{"formula": "gas-phase dissociation SnMe2(OMe)⁺ → SnMe(OMe) + CH3⁺", "xc": "ωB97M-V//ωB97X-D3(BJ)", "remark": "not checked against measurements", "ΔE_diss(0 K) [eV]": 4.46}
{"formula": "anion dissociation (TeOCl₂⁻ → TeOCl⁻ + Cl, gas phase)", "xc": "ωB97M-V//ωB97X-D3(BJ)", "remark": "not checked against measurements; a ground state's spin is unsure", "ΔE_diss(0 K) [eV]": 3.12}
{"formula": "gas-phase dissociation TiCl3(OiPr)⁻ → TiCl2(OiPr) + Cl⁻", "xc": "ωB97M-V//ωB97X-D3(BJ)", "remark": "not checked against measurements", "ΔE_diss(0 K) [eV]": 2.63}
{"formula": "gas-phase dissociation Mo(NtBu)Br2⁺ → Mo(NtBu)Br⁺ + Br", "xc": "ωB97M-V//ωB97X-D3(BJ)", "remark": "not checked against measurements", "ΔE_diss(0 K) [eV]": 2.93}
{"formula": "gas-phase dissociation TaCl5(C2H4)⁺ (rearranged) → TaCl5⁺ + C2H4", "xc": "ωB97M-V//ωB97X-D3(BJ)", "remark": "not checked against measurements", "ΔE_diss(0 K) [eV]": 1.25}
{"formula": "gas-phase dissociation AlH2(SiMe3)⁻ → AlH(SiMe3)⁻ + H", "xc": "ωB97M-V//ωB97X-D3(BJ)", "remark": "not checked against measurements", "ΔE_diss(0 K) [eV]": 2.79}
{"formula": "the gas-phase dissociation YH(OEt)2⁺ → YH(OEt)⁺ + OEt", "xc": "ωB97M-V//ωB97X-D3(BJ)", "remark": "not checked against measurements; a structure keeps a stray imaginary mode", "ΔE_diss(0 K) [eV]": 2.25}
{"formula": "anion dissociation (HfOF⁻ → HfF⁻ + O, gas phase)", "xc": "ωB97M-V//ωB97X-D3(BJ)", "remark": "not checked against measurements", "ΔE_diss(0 K) [eV]": 8.97}
{"formula": "unimolecular gas-phase decomposition of the rearranged AsOBr₂ monocation to AsBr₂ + O⁺", "xc": "ωB97M-V//ωB97X-D3(BJ)", "remark": "not checked against measurements", "ΔE_diss(0 K) [eV]": 8.15}
{"formula": "gas-phase dissociation AlMe3(NH3)⁺ → AlMe3⁺ + NH3", "xc": "ωB97M-V//ωB97X-D3(BJ)", "remark": "not checked against measurements", "ΔE_diss(0 K) [eV]": 1.86}
{"formula": "removal of one neutral chlorine atom from RuCl₂Br⁺ in vacuum to leave RuClBr⁺", "xc": "ωB97M-V//ωB97X-D3(BJ)", "remark": "not checked against measurements; a ground state's spin is unsure", "ΔE_diss(0 K) [eV]": 2.38}
{"formula": "anion dissociation (IrO₂F₂⁻ → IrOF₂⁻ + O, gas phase)", "xc": "ωB97M-V//ωB97X-D3(BJ)", "remark": "not checked against measurements; unsure, as CCSD(T) disagrees", "ΔE_diss(0 K) [eV]": 4.32}
{"formula": "the gas-phase dissociation MoO2H⁺ (rearranged) → MoO2 + H⁺", "xc": "ωB97M-V//ωB97X-D3(BJ)", "remark": "not checked against measurements; unsure, as CCSD(T) disagrees", "ΔE_diss(0 K) [eV]": 8.68}
{"formula": "Cl⁺ elimination from MoCl₃(NH₂)⁺ in vacuum to yield MoCl₂(NH₂)", "xc": "ωB97M-V//ωB97X-D3(BJ)", "remark": "not checked against measurements", "ΔE_diss(0 K) [eV]": 8.15}
{"formula": "removal of one neutral chlorine atom from TiOCl⁺ in vacuum to leave TiO⁺", "xc": "ωB97M-V//ωB97X-D3(BJ)", "remark": "not checked against measurements", "ΔE_diss(0 K) [eV]": 3.31}
{"formula": "gas-phase dissociation SnPhCl3⁺ → SnPhCl2 + Cl⁺", "xc": "ωB97M-V//ωB97X-D3(BJ)", "remark": "not checked against measurements", "ΔE_diss(0 K) [eV]": 7.30}
{"formula": "the gas-phase dissociation Ir(OH)⁻ → Ir + OH⁻", "xc": "ωB97M-V//ωB97X-D3(BJ)", "remark": "not checked against measurements; a ground state's spin is unsure", "ΔE_diss(0 K) [eV]": 2.82}
{"formula": "B(SiH₃)Cl₂⁺ → SiH₃⁺ + BCl₂ (gas phase)", "xc": "ωB97M-V//ωB97X-D3(BJ)", "remark": "not checked against measurements", "ΔE_diss(0 K) [eV]": 2.02}
{"formula": "removal of one neutral sulfur atom from WS₃⁺ in vacuum to leave WS₂⁺", "xc": "ωB97M-V//ωB97X-D3(BJ)", "remark": "not checked against measurements", "ΔE_diss(0 K) [eV]": 3.92}
{"formula": "gas-phase dissociation NiCl2(cod)⁻ → NiCl2⁻ + cod", "case": "cod: 1,5-cyclooctadiene", "xc": "ωB97M-V//ωB97X-D3(BJ)", "remark": "not checked against measurements", "ΔE_diss(0 K) [eV]": 0.54}
{"formula": "gas-phase dissociation InH2(OH2)⁻ (in loosely held pieces) → InH(OH2)⁻ (as loosely held pieces) + H", "xc": "ωB97M-V//ωB97X-D3(BJ)", "remark": "not checked against measurements", "ΔE_diss(0 K) [eV]": 2.65}
{"formula": "anion dissociation (FeCl₂(CO)₃⁻ → FeCl(CO)₃⁻ + Cl, gas phase)", "xc": "ωB97M-V//ωB97X-D3(BJ)", "remark": "not checked against measurements; far from the other functionals", "ΔE_diss(0 K) [eV]": 3.05}
{"formula": "gas-phase dissociation MnCp2⁺ → MnCp⁺ + Cp", "xc": "ωB97M-V//ωB97X-D3(BJ)", "remark": "not checked against measurements; far from the other functionals", "ΔE_diss(0 K) [eV]": 3.37}
{"formula": "gas-phase dissociation TiCl3(acac)⁻ → TiCl2(acac) + Cl⁻", "case": "acac: acetylacetonato", "xc": "ωB97M-V//ωB97X-D3(BJ)", "remark": "not checked against measurements; far from the other functionals", "ΔE_diss(0 K) [eV]": 1.83}
{"formula": "the gas-phase dissociation AlH2Me⁺ → AlHMe⁺ + H", "xc": "ωB97M-V//ωB97X-D3(BJ)", "remark": "not checked against measurements", "ΔE_diss(0 K) [eV]": 0.58}
{"formula": "gas-phase dissociation GaH3(C2H4)⁺ (rearranged) → GaH3 + C2H4⁺", "xc": "ωB97M-V//ωB97X-D3(BJ)", "remark": "not checked against measurements", "ΔE_diss(0 K) [eV]": 2.61}
{"formula": "gas-phase dissociation Ru(OMe)3⁻ → Ru(OMe)2⁻ + OCH3", "xc": "ωB97M-V//ωB97X-D3(BJ)", "remark": "not checked against measurements; a ground state's spin is unsure", "ΔE_diss(0 K) [eV]": 2.57}
{"formula": "removal of one neutral oxygen atom from NCO⁺ in vacuum to leave CN⁺", "case": "parent molecule: the neutral radical of the isocyanato ligand", "xc": "ωB97M-V//ωB97X-D3(BJ)", "remark": "not checked against measurements", "ΔE_diss(0 K) [eV]": 8.34}
{"formula": "reaction Pd(CO)⁺(g) → Pd⁺(g) + CO(g)", "xc": "ωB97M-V//ωB97X-D3(BJ)", "remark": "not checked against measurements", "ΔE_diss(0 K) [eV]": 1.46}
{"formula": "formation of the RhH⁻ product ion from gas-phase RhH(CO)⁻ by CO loss", "xc": "ωB97M-V//ωB97X-D3(BJ)", "remark": "not checked against measurements", "ΔE_diss(0 K) [eV]": 2.29}
{"formula": "H₂NCH₂CH₂NH₂⁺ → NH₂⁺ + NH₂CH₂CH₂ (gas phase)", "case": "parent molecule: ethylenediamine", "xc": "ωB97M-V//ωB97X-D3(BJ)", "remark": "not checked against measurements", "ΔE_diss(0 K) [eV]": 6.75}
{"formula": "gas-phase dissociation B(vinyl)3⁺ → B(vinyl)2 + C2H3⁺", "xc": "ωB97M-V//ωB97X-D3(BJ)", "remark": "not checked against measurements", "ΔE_diss(0 K) [eV]": 4.10}